We ran r2SCAN meta-GGA on MgCd2Te3 (Imm2) and found that its magnetic moment is 0.00 Bohr magnetons per atom.

When UPu6O12 (R-3) is calculated with r2SCAN meta-GGA, the magnetic moment is 1.58 Bohr magnetons per atom.

We ran r2SCAN meta-GGA on Ni5Ru2 (C2/c) (remark: the magnetic order is undecided) and found that its magnetic moment is 0.57 Bohr magnetons per atom.

We ran r2SCAN meta-GGA on Ru3GaGe2 (P4/mmm) and found that its magnetic moment is 0.00 Bohr magnetons per atom.